DFT results

Task: estimate the B2GP-PLYP-D3(BJ)//ωB97X-D3(BJ) result for the gas-phase dissociative electron attachment e⁻ + Hf(NCO)2 → Hf(NCO)⁻ + NCO (remark: not checked against measurements).
Answer: thermochemical threshold energy at 0 K 5.10 eV

Task: estimate the PBE0-D3(BJ)//ωB97X-D3(BJ) result for the gas-phase dissociative electron attachment e⁻ + Hf(MeCp)(NMe2)3 → Hf(NMe2)3 + MeCp⁻ (remark: not checked against measurements).
Answer: thermochemical threshold energy at 0 K 2.62 eV